Simulation summary

supported Au_4 cluster on 1L SnS2 (1T polytype), most favorable adsorption geometry found, cluster unreacted with the surface by r2SCAN+rVV10 (remark: this method missed its lab check; rests on an intact structure that is metastable against reacting with the surface) -> binding energy per atom relative to isolated adatoms (positive = bound) 0.84 eV, adatom detachment energy (one atom, final state an isolated adatom) 0.85 eV